First-principles data

crystal	symmetry	method	volume [Å³/atom]
HfWN2	P-6m2	GGA-PBE	11.1
W3Mo	Cmmm	r²SCAN	15.9